Crystal, Functional, Valence-band edge of InGaP2 above that of BN [eV], Conduction-band edge of InGaP2 above that of BN [eV]
film of P-4m2 InGaP2 (100) [zincblende (110)] on F-43m BN (110), r2SCAN+rVV10 with HSE06 band edges, 1.87, -2.14